First-principles data

Within ωB97M-V/SMD//B3LYP-D4, the first transition state in the aqueous cleavage of the Ge-O bond of Ge(OH)3-OGe(OH)3 (a cluster model of GeO2) by water (1 further explicit water, in pure water, associative path; at this point: Ge-O forms) is found to have a Wiberg bond index (WBI) for the Ge-O bond to the departing group of 0.72, a charge of the central Ge in Knizia's intrinsic atomic orbital scheme of 1.76 e, an intrinsic atomic orbital (IAO) charge of the departing oxygen of -0.94 e and a Ge-O Wiberg bond order (forming bond) of 0.15.
the first transition state in the aqueous cleavage of the Ge-O bond of Ge(OH)3-OSiH3 (a cluster model of SiGe's oxide) by OH⁻ (6 further explicit waters, etchant at 1 mol/L, associative path; at this point: Ge-O forms) was studied in ωB97M-V/SMD//B3LYP-D4, where its Wiberg bond index (WBI) for the Ge-O bond to the departing group equals 0.66, its charge of the central Ge in Knizia's intrinsic atomic orbital scheme equals 1.72 e, its intrinsic atomic orbital (IAO) charge of the departing oxygen equals -1.00 e and its Ge-O Wiberg bond order (forming bond) equals 0.21.
Within ωB97M-V/SMD//B3LYP-D4, the first transition state in the aqueous cleavage of the Ge-O bond of Ge(OH)3-OSiH3 (a cluster model of SiGe's oxide) by acid hydrolysis with H3O⁺ (2 further explicit waters, etchant at 1 mol/L, associative path; at this point: Ge-O forms and H transfer) is found to have a Wiberg bond index (WBI) for the Ge-O bond to the departing group of 0.67, a charge of the central Ge in Knizia's intrinsic atomic orbital scheme of 1.77 e, an intrinsic atomic orbital (IAO) charge of the departing oxygen of -0.96 e and a Ge-O Wiberg bond order (forming bond) of 0.14.
the second transition state in the aqueous cleavage of the Ge-O bond of Ge(OH)3-OGe(OH)3 (a cluster model of GeO2) by oxalic acid (3 further explicit waters, etchant at 1 mol/L, associative path; at this point: H transfer) was studied in ωB97M-V/SMD//B3LYP-D4, where its Wiberg bond index (WBI) for the Ge-O bond to the departing group equals 0.70, its charge of the central Ge in Knizia's intrinsic atomic orbital scheme equals 1.74 e and its intrinsic atomic orbital (IAO) charge of the departing oxygen equals -0.93 e.